zinc-blende InAs (F-43m) by r2SCAN+rVV10 and r2SCAN → frequency of the most intense Raman mode 214 1/cm